Calculated properties

zinc oxide ZnO, Sn–vacancy defect pair (Sn_Zn–V_Zn), charge +1, spin 1/2, about C1 symmetry, nucleus: Sn with 5 O at 1.92 to 2.28 Å, part of the defect, 4.41 Å from the atom with the most spin | HSE06 hybrid DFT (remark: the isotropic part lacks core polarization) | smallest-magnitude ¹¹⁹Sn A-tensor principal component: 3.89 MHz | ¹¹⁹Sn hyperfine A-tensor eigenvalue with the second-largest absolute value: 4.68 MHz | A(¹¹⁹Sn) principal value (largest in magnitude): 4.93 MHz
Si2CN4 (space group No. 41), Al interstitial defect | HSE06 hybrid DFT (remark: a lower state may be missing; the carriers may be the host's own; a charge may not be stable; the host's gap may be too narrow; this method missed its lab check) | (3−/−) transition level above the valence band: 4.69 eV | (3−/−) transition level below the conduction band: 1.12 eV
Al + Au system (two neutral atoms in free space), lowest state identified, atoms colliding head-on, vs. initial relative kinetic energy | scalar-relativistic ωB97M-V (remark: not checked against measurements) | r_min(E = 1 eV): 1.757 angstrom | r_min(E = 3 eV): 1.679 angstrom | r_min(E = 10 eV): 1.515 angstrom | r_min(E = 30 eV): 1.304 angstrom | r_min(E = 100 eV): 1.046 angstrom | r_min(E = 300 eV): 0.805 angstrom
M-phase (P21/c) ZrO2 (001) film with 4 layers of metal ions and vacuum on both sides, after adsorption of 2 H2O per 27 Å² on each of the two surfaces | HSE06 on r²SCAN+rVV10 geometries (remark: not checked against measurements) | E_rel w.r.t. monoclinic P21/c bulk and H2O(g) at 0 K: 8.6 meV per cation
uncovered (111) face of iridium, surface Ir atom (bonded to 9 Ir, and to Si of the adsorbate; 0.1 Å above the adsorbate-free surface's top heavy atom; one of 2 alike) beside reacted SiH2 (split into SiH (on Ir) and H (on Ir)), coverage 0.98 × 10¹⁴ cm⁻² | RPBE ΔSCF on r²SCAN+rVV10 geometries (remark: its lab check passed, but had no case like this; other products may be lower) | Ir 4f7/2 binding energy (referenced to the Fermi level, calibrated to one measured line): 60.41 eV | E_B(Ir 4f7/2) − E_B(substrate Ir 4f7/2): -0.40 eV
an As dangling bond (backed by one As, one Ga and one In) near the interface of Al2O3 on As-terminated In0.5Ga0.5As(001), 1.3 Å into the In0.5Ga0.5As from interface 1, the upper As-terminated (001) face of In0.5Ga0.5As against Al2O3, total charge 0, reaction: As• + H2O → As-OH + H | r2SCAN meta-GGA (remark: one path at one site in one model; the released atom ends up bonded, not free; an end point may not be fully relaxed; more than one step, with one saddle converged; the path dips below its start; not checked against measurements) | barrier for the forward reaction: 1.77 eV
Nb (space group Im-3m), Y on Nb's site | r²SCAN + defect scattering theory | dρ_0/dc (c → 0): 3.75 μΩ cm per at.%
the reaction Ru(C6H6)(tmm)* + O* → Ru(tmm)* + cyclo[CH(O)CHCHCHCHCH]* on Ru(0001), tmm: trimethylenemethane | harmonic transition-state theory on r²SCAN+rVV10//rev-vdW-DF2 (remark: the same calculation in rev-vdW-DF2 missed its lab check on barriers; only an estimate, as no saddle converged) | log10 of the forward rate constant in s⁻¹ at 200 °C, per site at unit coverages: -3.2 | log10 of the forward rate constant in s⁻¹ at 300 °C, per site at unit coverages: -0.5 | log10 of the forward rate constant in s⁻¹ at 400 °C, per site at unit coverages: 1.3 | log₁₀(k_−1/s⁻¹), reverse step, per site with θ = 1 for each reacting adsorbate, T = 300 °C: -14.3
interstitial H near the SiO2/Si0.5Ge0.5(001) interface, with the Si0.5Ge0.5 strained to Si, 1.8 Å into the amorphous SiO2 from interface 1, bonded to 1 Si at charge +1, bonded to 1 Si at charge -1, Fermi level at the VBM of Si0.5Ge0.5, against H2 molecules | HISS (remark: one site in one model; not checked against measurements) | formation energy of the +1 charge state: 0.50 eV | formation energy of the 0 charge state: 0.33 eV | formation energy of the -1 charge state: 0.96 eV
a-SiO2 (4.1 OH/nm²), reaction O-H* + Ru(EtCp)2 → O-Ru(EtCp)* + EtCpH (Ru(EtCp)2 = bis(ethylcyclopentadienyl)ruthenium) at a full inhibitor layer of 1,3-diisopropylimidazol-2-ylidene (bound by IiPr + H* → C9H17N2*; 0.7 per nm²), in-plane cell area 1.45 nm², pressure of the gas 10 Pa | transition-state theory on optB88-vdW//r²SCAN+rVV10 (remark: not checked against measurements; one patch of a glass that a learned potential made; the product can fall back, so it assumes a further step that takes 1 s; the slab has a lower form; with estimated vibrations) | log10 of the net turnover frequency in s⁻¹ at 150 °C, neglecting competing reactions: -11.7 | log10 of the net turnover frequency in s⁻¹ at 250 °C, neglecting competing reactions: -12.1 | log10 of the net turnover frequency in s⁻¹ at 350 °C, neglecting competing reactions: -11.5
Si(110) surface with all other surface sites capped by H, reaction CH3* + H* → CH4(g) (recombinative desorption) at two top atoms that surface each other across a trough (Ge-CH3 and Ge-H), surface cell area 1.25 nm² | r²SCAN+rVV10 | ZPE correction to E_a (initial state of the path as reference): -0.11 eV
amorphous Ta2O5 with 4.7 OH per nm², reaction O-H* + HfCl4 → O-HfCl3* + HCl, 1.27 nm² cell, gas at 10 Pa | transition-state theory on r²SCAN+rVV10 (remark: not checked against measurements; one patch of a glass that a learned potential made; other bonds change too; the slab has a lower form; with estimated vibrations) | E_A (Arrhenius) for volatile product desorption at 250 °C: 0.28 eV | log10 of the frequency factor for desorption of the gaseous product in s⁻¹ at 250 °C: 15.5 | log10 k_des (k_des in s⁻¹) for the gaseous product at 250 °C: 12.8